Relaxed structures from a DFT study of an O vacancy holding one H in amorphous In-Si oxide (In:Si = 5:1)

They can include metastable forms and reference structures, such as a clean host or a free molecule. Learned potentials proposed many of the starting structures, and made any amorphous part.

A periodic cell (HIn50O94Si10, charge +1), relaxed in HSE06:
155
Lattice="12.6622 0 0 0 12.6622 0 0 0 12.6622" pbc="T T T"
O 0.35 2.869 0.043
O 2.805 7.266 0.018
O 8 6.244 0.121
Si 11.776 6.545 0.115
O 8.104 2.303 0.172
Si 11.399 2.576 0.177
O 0.344 5.492 0.248
O 1.726 9.956 0.215
O 9.372 8.441 0.324
O 5.299 9.472 0.288
O 4.895 12.138 0.322
O 11.064 0.997 0.356
O 1.302 0.138 0.467
O 11.608 10.764 0.5
O 9.004 11.788 0.646
In 6.942 11.183 0.743
In 3.564 10.594 0.822
O 5.716 2.546 0.874
O 3.09 2.1 1.117
In 4.034 3.984 1.073
O 5.702 5.282 1.101
In 0.141 9.232 1.399
Si 7.184 2.072 1.507
Si 2.509 6.891 1.536
O 11.072 3.407 1.556
O 11.087 6.651 1.58
O 6.877 0.518 1.843
In 10.773 12.264 1.845
In 0.449 4.23 1.918
O 2.436 5.252 1.855
In 8.973 7.122 1.896
In 4.694 0.876 1.968
O 1.208 7.548 2.211
In 1.439 0.983 2.332
In 5.537 8.534 2.344
O 3.815 7.229 2.479
O 6.957 10.112 2.485
O 7.648 3.095 2.652
O 3.958 9.963 2.698
O 7.03 7.112 2.772
O 3.094 12.496 2.834
In 6.733 4.994 2.93
O 12.394 0.058 3.075
O 9.582 1.266 3.142
O 1.307 2.832 3.228
In 9.771 3.397 3.247
O 4.62 4.289 3.23
O 8.993 5.332 3.246
O 12.108 9.188 3.279
O 9.688 11.443 3.433
In 11.939 7.085 3.529
O 12.595 5.191 3.667
O 5.174 1.647 3.866
In 3.376 5.802 3.907
O 9.835 7.787 3.874
Si 9.148 0.145 4.206
In 3.503 11.099 4.339
In 10.42 9.73 4.41
In 6.925 10.526 4.459
O 5.574 8.827 4.597
In 3.796 2.947 4.682
O 7.624 12.594 4.7
O 10.967 3.084 4.972
In 0.434 3.684 5.026
O 7.035 5.04 4.978
In 12.057 0.109 5.098
In 8.572 6.536 5.111
O 2.472 4.506 5.255
O 2.978 9.176 5.389
O 4.214 6.77 5.543
O 8.633 10.028 5.498
O 11.918 10.758 5.476
O 5.26 11.444 5.471
O 10.017 0.23 5.609
In 5.925 0.893 5.612
O 0.84 1.493 5.636
O 12.47 7.61 5.613
Si 4.424 8.381 5.623
O 1.928 11.786 5.602
In 0.873 9.568 5.829
O 3.495 1.303 5.924
O 10.34 5.978 6.245
Si 2.09 0.617 6.275
O 7.197 2.68 6.277
O 4.946 3.952 6.264
Si 6.562 4.2 6.28
Si 11.295 7.19 6.688
H 9.465 8.558 6.69
O 10.429 8.614 6.783
In 10.667 3.335 6.983
O 12.655 4.171 7.035
In 9.168 11.359 6.987
In 3.631 5.341 7.14
O 4.952 8.73 7.151
O 7.026 5.189 7.435
In 7.203 8.126 7.481
O 6.07 0.428 7.62
O 2.329 6.88 7.622
In 5.378 11.091 7.676
O 1.815 0.661 7.877
O 11.667 1.688 7.949
O 0.972 9.629 7.873
O 7.468 10.37 7.948
O 3.392 10.781 8.144
O 10.858 11.019 8.128
In 7.577 1.929 8.23
O 2.46 3.943 8.239
O 11.91 7.153 8.198
In 2.982 8.744 8.272
O 8.804 0.243 8.414
In 0.784 5.713 8.444
In 0.8 2.545 8.499
O 9.339 3.261 8.523
In 11.706 9.305 8.96
In 10.957 0.167 9.119
In 1.712 11.563 9.07
O 4.597 5.372 9.174
O 6.254 3.053 9.354
In 6.786 5.393 9.425
O 6.803 7.695 9.483
In 3.899 3.384 9.707
O 12.379 4.283 9.683
O 5.642 10.863 9.843
In 7.798 11.464 9.805
O 8.801 5.753 9.878
In 10.3 4.385 10.143
O 0.123 12.572 10.099
O 1.856 2.599 10.341
O 3.558 8.429 10.27
O 10.147 8.976 10.307
O 1.595 6.328 10.361
O 0.595 9.897 10.36
O 9.806 11.99 10.697
In 3.75 6.363 10.869
In 5.841 8.943 10.946
O 2.778 12.125 10.868
In 4.851 12.421 10.867
O 7.095 0.515 10.952
O 4.42 1.793 10.994
In 9.177 7.303 11.181
In 1.127 4.403 11.295
In 1.573 8.33 11.318
In 6.422 2.503 11.398
O 6.498 4.587 11.392
O 10.495 2.829 11.506
O 7.597 10.216 11.524
O 10.82 6.01 11.606
O 3.342 4.428 11.704
O 5.597 6.941 11.75
In 0.45 11.475 11.839
In 2.37 1.364 11.881
In 9.164 0.783 11.995
In 9.796 10.2 12.034
O 12.411 7.997 12.389
Si 6.501 5.8 12.468

A periodic cell (HIn50O94Si10, charge +1), relaxed in r2SCAN:
155
Lattice="12.6622 0 0 0 12.6622 0 0 0 12.6622" pbc="T T T"
O 0.496 2.809 0.013
O 8.142 2.339 0.094
O 0.197 5.456 0.125
O 7.968 6.123 0.091
Si 11.554 2.5 0.155
O 5.125 9.626 0.207
O 1.607 9.909 0.166
O 8.985 8.48 0.254
O 5.061 12.316 0.312
O 11.282 0.903 0.371
In 3.383 10.952 0.469
O 1.627 12.567 0.548
O 11.559 10.651 0.731
O 9.039 11.884 0.693
O 5.777 2.651 0.895
In 3.982 3.99 0.905
In 6.959 11.315 0.851
O 3.12 2.09 1.021
O 5.587 5.369 1.021
Si 2.625 6.934 1.352
Si 7.269 2.192 1.481
O 11.149 3.351 1.505
O 11.073 6.852 1.478
In 0.16 9.092 1.534
O 2.412 5.282 1.588
In 8.878 7.08 1.774
O 6.978 0.655 1.902
In 0.441 4.318 1.851
In 10.779 12.3 1.941
In 4.77 0.983 2.042
O 1.358 7.537 2.109
In 1.465 1.044 2.293
In 5.136 8.847 2.275
O 3.897 7.177 2.354
O 7.795 3.331 2.497
O 6.795 10.127 2.544
O 3.626 10.326 2.453
In 6.337 4.89 2.953
O 9.552 1.227 3.113
O 1.169 2.881 3.138
O 4.334 4.289 3.135
O 7.232 6.759 3.088
O 12.49 12.632 3.109
O 3.164 0.317 3.218
In 9.86 3.317 3.266
O 9.847 5.372 3.393
O 9.619 11.404 3.436
O 12.214 8.961 3.547
In 11.529 6.795 3.608
O 0.437 5.432 3.699
O 9.596 7.882 3.658
In 2.81 5.74 3.766
O 5.417 1.82 3.919
Si 9.13 0.12 4.229
In 3.275 11.178 4.3
In 10.249 9.648 4.371
O 5.257 8.88 4.466
In 6.843 10.48 4.589
In 3.831 2.886 4.69
O 7.611 12.571 4.716
O 7.287 4.63 4.813
In 8.55 6.31 4.828
O 11.079 2.968 4.962
In 0.434 3.66 5.034
O 2.62 9.171 5.072
In 12.234 0.028 5.159
O 2.449 4.33 5.278
O 3.852 6.744 5.277
Si 4.049 8.355 5.433
O 5.103 11.453 5.418
O 10.114 0.294 5.546
In 0.479 9.181 5.622
O 11.619 10.676 5.6
O 1.745 11.895 5.636
In 5.925 0.849 5.685
O 0.907 1.601 5.726
O 11.607 7.517 5.693
O 8.598 10.094 5.657
O 3.591 1.243 6.014
O 5.021 4.024 6.131
Si 6.644 4.116 6.223
O 10.157 5.373 6.327
Si 2.124 0.671 6.364
O 7.188 2.574 6.422
O 9.087 7.572 6.599
Si 10.572 6.858 6.81
In 10.637 3.37 6.99
O 0.01 4.265 7.044
In 3.557 5.315 7.005
O 4.427 8.691 6.976
In 9.776 11.394 6.978
H 6.527 9.697 7.085
O 7.098 5.289 7.219
O 2.125 6.742 7.471
In 5.086 10.968 7.583
O 6.158 0.185 7.662
O 0.656 9.068 7.681
In 7.793 8.645 7.8
O 1.854 0.713 7.97
O 11.742 1.797 7.99
O 2.703 3.706 8.046
O 3.111 10.767 8.123
In 2.687 8.676 8.171
O 11.551 11.342 8.184
In 7.642 1.775 8.33
O 11.268 7.092 8.267
O 9.034 0.222 8.392
In 0.889 2.7 8.403
In 0.447 5.95 8.381
O 9.007 10.137 8.466
O 9.331 3.172 8.621
O 4.655 5.447 9.012
In 11.639 9.409 9.002
In 6.815 5.219 9.237
In 11.152 0.372 9.306
O 6.262 3.063 9.265
In 1.72 11.717 9.272
In 3.981 3.371 9.615
O 5.827 10.841 9.636
O 12.351 4.37 9.674
O 7.234 7.966 9.684
In 8.037 11.48 9.741
O 8.733 5.682 9.823
O 3.51 8.489 10.116
In 10.28 4.373 10.174
O 1.52 6.433 10.237
O 1.901 2.654 10.295
O 0.638 10.067 10.262
O 0.324 0.181 10.477
O 10.342 8.969 10.54
O 7.255 0.659 10.703
In 3.78 6.449 10.675
O 10.026 12.005 10.783
In 5.119 12.461 10.779
O 4.487 1.797 10.953
In 8.999 7.364 11.036
In 5.91 9.068 10.987
O 3.06 12.022 10.983
In 1.18 4.472 11.204
In 1.568 8.414 11.247
O 6.372 4.623 11.303
In 6.452 2.561 11.373
O 10.613 2.716 11.485
O 3.373 4.512 11.537
O 10.678 6.088 11.555
O 5.64 7.029 11.636
O 7.561 10.473 11.586
In 2.348 1.326 11.797
In 9.273 0.833 11.983
In 0.279 11.444 12.01
In 9.759 10.204 12.149
O 12.428 8.033 12.322
Si 6.439 5.827 12.393
O 2.882 7.302 12.497
Si 11.718 6.613 12.658

A periodic cell (HIn50O94Si10, charge +1), relaxed in HSE06:
155
Lattice="12.6622 0 0 0 12.6622 0 0 0 12.6622" pbc="T T T"
O 0.479 2.83 0.018
O 8.139 2.343 0.106
O 0.193 5.457 0.135
O 7.949 6.192 0.079
Si 11.541 2.53 0.169
O 9.058 8.499 0.222
O 5.06 9.607 0.191
O 1.609 9.914 0.153
O 11.261 0.938 0.38
O 5.059 12.303 0.351
In 3.373 10.959 0.483
O 1.621 12.594 0.537
O 11.577 10.671 0.687
O 9.061 11.892 0.686
O 5.784 2.659 0.914
In 3.994 4.009 0.915
In 6.992 11.355 0.876
O 3.136 2.112 1.034
O 5.6 5.375 1.024
Si 2.611 6.927 1.351
Si 7.275 2.204 1.494
O 11.149 3.369 1.525
O 11.05 6.818 1.472
In 0.163 9.102 1.514
O 2.416 5.276 1.608
In 8.884 7.132 1.751
O 6.982 0.669 1.908
In 0.438 4.322 1.858
In 10.802 12.297 1.924
In 4.774 1.001 2.048
O 1.338 7.534 2.083
In 1.473 1.038 2.304
O 3.88 7.184 2.345
In 5.079 8.876 2.256
O 7.806 3.33 2.519
O 6.749 10.139 2.529
O 3.576 10.323 2.455
In 6.363 4.902 2.95
O 9.571 1.221 3.124
O 1.134 2.866 3.125
O 4.365 4.295 3.146
O 7.294 6.736 3.073
O 12.497 12.626 3.097
O 3.176 0.296 3.185
In 9.883 3.308 3.287
O 9.898 5.351 3.449
O 9.645 11.394 3.408
O 12.209 8.941 3.506
In 11.542 6.79 3.592
O 9.613 7.886 3.646
O 0.449 5.426 3.702
In 2.82 5.718 3.763
O 5.413 1.804 3.931
Si 9.146 0.096 4.214
In 3.289 11.183 4.3
O 5.234 8.865 4.442
In 10.27 9.646 4.361
In 6.837 10.452 4.575
In 3.878 2.905 4.722
O 7.626 12.548 4.697
O 7.271 4.684 4.836
In 8.593 6.312 4.814
O 11.086 2.974 4.987
In 0.443 3.639 5.03
O 2.606 9.173 5.045
In 12.239 12.648 5.141
O 2.455 4.306 5.267
O 3.804 6.742 5.273
Si 4.023 8.349 5.411
O 5.118 11.434 5.412
O 10.122 0.247 5.536
O 11.667 10.655 5.547
In 0.489 9.17 5.591
O 8.601 10.095 5.611
O 1.771 11.891 5.622
In 5.95 0.823 5.666
O 0.882 1.567 5.717
O 11.603 7.533 5.673
O 3.58 1.25 6
O 5.018 4.064 6.146
Si 6.639 4.145 6.235
Si 2.121 0.667 6.349
O 7.159 2.595 6.41
O 10.18 5.389 6.359
O 9.095 7.584 6.617
Si 10.587 6.879 6.807
O 4.396 8.685 6.949
In 10.678 3.385 7.005
O 0.044 4.242 7.049
In 3.529 5.298 7.021
In 9.662 11.401 6.978
H 6.474 9.589 7.055
O 7.092 5.285 7.259
O 2.127 6.72 7.511
O 6.187 0.17 7.628
O 0.688 9.084 7.641
In 5.112 10.973 7.593
In 7.764 8.604 7.83
O 1.851 0.697 7.954
O 11.744 1.805 8.041
O 2.712 3.68 8.07
O 3.152 10.765 8.143
O 11.425 11.276 8.14
O 11.311 7.117 8.248
In 2.689 8.677 8.16
In 7.666 1.819 8.292
O 9.014 0.261 8.401
In 0.899 2.676 8.422
In 0.448 5.925 8.393
O 8.813 10.211 8.444
O 9.345 3.203 8.598
O 4.657 5.413 9.041
In 11.702 9.393 8.98
In 11.143 0.317 9.265
O 6.3 3.04 9.295
In 6.822 5.18 9.264
In 1.787 11.725 9.29
In 3.972 3.377 9.647
O 12.343 4.365 9.677
O 7.255 7.988 9.732
O 5.804 10.856 9.668
O 8.728 5.678 9.847
In 7.989 11.529 9.769
O 3.454 8.455 10.1
In 10.277 4.375 10.172
O 0.676 10.049 10.239
O 1.892 2.641 10.32
O 1.504 6.403 10.251
O 0.301 0.114 10.422
O 10.329 9.009 10.468
In 3.764 6.44 10.673
O 7.218 0.639 10.778
O 9.988 12.041 10.773
In 5.124 12.462 10.834
O 4.496 1.806 10.963
In 9.027 7.379 11.019
In 5.942 9.077 11.025
O 3.067 12.055 11.008
In 1.163 4.466 11.212
In 1.564 8.393 11.248
O 6.384 4.62 11.324
In 6.457 2.559 11.391
O 10.591 2.757 11.514
O 10.693 6.1 11.536
O 3.362 4.506 11.552
O 5.614 7.025 11.626
O 7.543 10.491 11.627
In 2.385 1.354 11.829
In 9.288 0.855 12.003
In 0.315 11.439 11.987
In 9.771 10.231 12.105
O 12.42 8.031 12.327
Si 6.433 5.845 12.389
O 2.863 7.278 12.495
Si 11.714 6.608 12.66

A periodic cell (HIn50O94Si10, charge +1), relaxed in r2SCAN:
155
Lattice="12.6622 0 0 0 12.6622 0 0 0 12.6622" pbc="T T T"
O 0.428 2.767 0.036
O 7.926 6.15 0.038
Si 11.686 6.547 0.001
O 2.877 7.243 0.032
O 8.126 2.418 0.091
O 0.095 5.35 0.135
Si 11.456 2.534 0.163
O 9.219 8.424 0.188
O 11.075 0.959 0.322
O 5.15 9.396 0.265
O 1.694 9.864 0.299
O 4.932 12.044 0.349
O 1.201 0.017 0.5
O 11.55 10.612 0.562
O 5.699 2.554 0.724
O 9.012 11.801 0.673
In 6.964 11.227 0.839
In 3.938 3.853 0.902
O 5.511 5.32 0.887
O 3.046 1.91 1.013
In 3.487 10.597 1.035
Si 7.179 2.205 1.415
O 2.339 5.093 1.477
Si 2.632 6.698 1.527
O 11.074 6.82 1.494
In 0.131 8.999 1.481
O 11.137 3.341 1.562
In 8.923 7.076 1.749
O 6.917 0.637 1.785
In 10.82 12.237 1.833
In 4.702 0.843 1.895
In 0.489 4.201 1.898
In 5.507 8.33 2.07
In 1.493 0.884 2.36
O 1.417 7.411 2.377
O 7.601 3.341 2.497
O 6.882 9.955 2.488
O 3.902 6.917 2.564
O 7.005 6.986 2.632
O 3.105 12.157 2.682
In 6.284 5.01 2.821
O 4.025 9.627 2.81
O 4.475 4.104 2.933
O 12.307 0.266 3.12
O 9.358 1.379 3.094
In 9.753 3.449 3.213
O 1.521 2.814 3.282
O 9.475 5.503 3.331
O 12.091 9.091 3.377
O 9.552 11.546 3.352
O 12.522 5.159 3.618
In 11.449 6.882 3.67
O 9.58 8.029 3.691
O 5.008 1.605 3.777
Si 8.873 0.208 4.094
In 10.359 9.871 4.309
In 3.581 3.097 4.425
In 2.673 7.007 4.367
In 3.345 10.724 4.389
In 6.955 10.281 4.495
O 7.349 12.506 4.49
O 7.027 5.163 4.756
O 11.045 2.886 4.936
In 8.447 6.734 4.912
In 0.494 3.761 5.022
In 11.739 0.589 5.118
O 2.392 4.898 5.118
O 2.356 8.949 5.135
O 6.698 8.089 5.25
O 5.189 11.057 5.447
O 9.661 0.421 5.546
In 5.532 0.612 5.456
O 8.692 10.111 5.541
O 11.654 11.095 5.45
O 1.926 11.789 5.519
O 0.846 1.572 5.642
O 4.393 6.746 5.601
O 12.202 7.684 5.608
In 0.52 9.729 5.725
O 3.43 1.387 5.829
O 4.949 3.882 6.045
Si 6.456 4.472 6.096
O 10.159 6.135 6.124
Si 2.062 0.607 6.205
Si 5.673 7.425 6.32
O 7.523 3.368 6.535
Si 11.107 7.29 6.774
In 10.603 3.331 6.937
O 12.575 4.186 6.988
In 3.553 5.236 6.976
O 6.327 5.924 7.037
H 8.165 7.297 7.043
In 9.347 11.465 6.953
O 10.366 8.701 7.163
O 6.129 0.347 7.391
O 2.248 6.814 7.445
O 5.186 8.509 7.425
In 5.48 10.851 7.649
O 11.655 1.586 7.742
O 1.821 0.585 7.824
O 0.913 9.666 7.788
In 7.571 1.93 8.047
In 2.983 8.666 7.997
O 7.672 10.466 8.033
O 3.422 10.693 7.985
O 2.429 3.845 8.095
O 11.816 7.005 8.226
O 10.959 11.15 8.192
In 8.463 8.528 8.252
O 8.838 0.327 8.443
In 0.767 2.48 8.394
In 0.739 5.687 8.394
O 9.418 3.19 8.574
In 11.692 9.308 8.878
O 4.571 5.333 9.043
In 1.706 11.469 9.007
In 10.991 0.268 9.205
O 6.25 3.098 9.164
In 6.732 5.322 9.21
In 3.836 3.318 9.607
O 12.373 4.223 9.636
O 8.728 5.703 9.628
O 7.198 7.88 9.813
O 5.654 10.88 9.79
In 7.818 11.577 9.833
O 9.891 8.985 10.041
In 10.297 4.407 10.114
O 3.517 8.408 10.122
O 1.812 2.534 10.245
O 0.173 12.611 10.176
O 1.577 6.3 10.314
O 0.552 9.857 10.338
O 9.821 11.995 10.738
In 3.718 6.339 10.757
O 2.756 12.021 10.841
O 4.412 1.751 10.886
In 5.79 9.008 10.945
In 4.814 12.378 10.899
O 7.083 0.554 10.962
In 8.905 7.285 11.076
O 6.457 4.583 11.221
In 6.4 2.515 11.267
In 1.117 4.361 11.253
In 1.651 8.336 11.304
O 10.572 2.846 11.492
O 3.325 4.365 11.525
O 10.653 6.11 11.501
O 5.572 6.942 11.573
O 7.517 10.346 11.592
In 2.161 1.24 11.791
In 0.377 11.338 11.868
In 9.142 0.812 12.032
In 9.718 10.199 12.008
Si 6.416 5.771 12.317
O 12.466 7.943 12.326

A periodic cell (HIn50O94Si10, charge +1), relaxed in HSE06:
155
Lattice="12.6622 0 0 0 12.6622 0 0 0 12.6622" pbc="T T T"
O 0.409 2.788 0.045
O 7.912 6.151 0.03
O 2.881 7.216 0.023
O 8.112 2.406 0.084
O 0.088 5.35 0.128
Si 11.436 2.576 0.169
O 9.198 8.438 0.2
O 11.033 1.009 0.333
O 5.129 9.35 0.291
O 1.724 9.86 0.309
O 4.945 12.017 0.369
O 1.151 0.043 0.473
O 11.572 10.612 0.526
O 5.688 2.536 0.72
O 9.046 11.801 0.685
In 3.931 3.848 0.885
O 5.503 5.316 0.862
In 7.002 11.257 0.883
O 3.048 1.897 0.987
In 3.513 10.568 1.064
Si 7.171 2.208 1.41
O 2.34 5.086 1.483
Si 2.644 6.687 1.521
O 11.034 6.771 1.471
In 0.164 8.994 1.465
O 11.133 3.369 1.578
In 8.911 7.075 1.732
O 6.917 0.643 1.789
In 10.864 12.222 1.789
In 4.696 0.837 1.881
In 0.48 4.221 1.9
In 5.522 8.334 2.095
In 1.509 0.889 2.325
O 1.446 7.414 2.369
O 7.593 3.351 2.476
O 6.871 9.979 2.512
O 3.916 6.91 2.556
O 6.999 6.975 2.623
O 3.096 12.142 2.657
In 6.271 5.001 2.793
O 4.047 9.622 2.839
O 4.48 4.07 2.907
O 12.335 0.256 3.071
O 9.345 1.413 3.135
In 9.755 3.457 3.224
O 1.511 2.808 3.279
O 9.468 5.499 3.336
O 12.035 9.035 3.296
O 9.615 11.579 3.346
O 12.518 5.183 3.617
In 11.415 6.889 3.646
O 9.547 8.035 3.661
O 4.976 1.568 3.769
Si 8.91 0.213 4.108
In 2.71 7.01 4.349
In 10.367 9.861 4.275
In 3.574 3.098 4.407
In 3.347 10.72 4.395
In 6.969 10.294 4.515
O 7.389 12.508 4.514
O 6.997 5.157 4.734
O 11.06 2.901 4.938
In 8.414 6.729 4.857
In 11.776 0.518 5.047
In 0.486 3.77 5.004
O 2.389 4.913 5.1
O 2.333 8.943 5.09
O 6.714 8.068 5.271
In 5.535 0.608 5.44
O 11.71 11.049 5.384
O 5.199 11.056 5.447
O 9.726 0.399 5.55
O 8.72 10.139 5.522
O 1.96 11.793 5.525
O 4.394 6.756 5.631
O 12.102 7.76 5.594
O 0.812 1.54 5.654
O 3.41 1.413 5.814
In 0.535 9.697 5.768
O 4.911 3.899 6.013
Si 6.425 4.46 6.066
O 10.064 6.229 6.127
Si 2.062 0.613 6.203
Si 5.693 7.406 6.347
O 7.451 3.319 6.489
Si 11.037 7.347 6.779
In 10.659 3.276 6.943
O 12.601 4.182 6.975
In 3.53 5.225 6.969
O 6.331 5.887 7.034
In 9.347 11.464 6.964
H 8.062 7.318 7.162
O 10.323 8.744 7.24
O 6.119 0.346 7.366
O 5.203 8.493 7.446
O 2.255 6.806 7.478
In 5.479 10.873 7.667
O 1.839 0.585 7.822
O 0.926 9.664 7.811
O 11.673 1.624 7.865
In 7.589 1.914 8.005
In 3.013 8.643 8.042
O 7.668 10.506 8.042
O 3.436 10.665 8
O 2.449 3.821 8.098
O 11.8 7.021 8.19
O 10.984 11.17 8.161
In 8.428 8.564 8.29
O 8.842 0.333 8.437
In 0.796 2.492 8.396
In 0.708 5.712 8.39
O 9.4 3.261 8.51
In 11.694 9.334 8.899
O 4.59 5.278 9.045
In 1.731 11.468 9.002
In 11.01 0.24 9.228
O 6.319 3.05 9.171
In 6.752 5.183 9.186
In 3.804 3.316 9.632
O 12.365 4.259 9.627
O 8.68 5.702 9.671
O 5.652 10.891 9.811
O 7.274 8.033 9.925
In 7.809 11.591 9.851
In 10.285 4.423 10.09
O 3.506 8.382 10.132
O 9.943 9.027 10.097
O 0.188 12.546 10.168
O 1.788 2.539 10.262
O 1.585 6.285 10.305
O 0.581 9.818 10.348
In 3.732 6.323 10.737
O 9.804 12.02 10.739
O 2.769 12.04 10.838
O 4.422 1.752 10.859
In 4.821 12.38 10.931
O 7.073 0.545 10.983
In 5.817 9.034 11.005
In 8.912 7.3 11.092
In 1.096 4.37 11.248
O 6.447 4.553 11.222
In 6.401 2.497 11.266
In 1.656 8.298 11.307
O 10.565 2.907 11.502
O 3.305 4.364 11.524
O 10.664 6.133 11.468
O 5.584 6.922 11.521
O 7.507 10.409 11.644
In 2.138 1.233 11.78
In 0.425 11.3 11.857
In 9.72 10.199 12.008
In 9.131 0.805 12.053
Si 6.412 5.761 12.292
O 12.477 7.928 12.347
Si 11.675 6.54 12.656
